LiTlZn2S4 (I-4); r2SCAN with spin-orbit coupling; valley splitting of the valence edge in r2SCAN 0.000 meV
Ta2Hf3Ca2O13 (P1); r2SCAN with spin-orbit coupling; valley splitting of the valence edge in r2SCAN 0.000 meV
AlGaCdTe4 (I-4); r2SCAN with spin-orbit coupling; valley splitting of the valence edge in r2SCAN 0.000 meV
CdMgCs2Br6 (Fm-3m); r2SCAN with spin-orbit coupling; valley splitting of the valence edge in r2SCAN 0.000 meV
WTl4O5 (P21); r2SCAN with spin-orbit coupling; valley splitting of the valence edge in r2SCAN 0.000 meV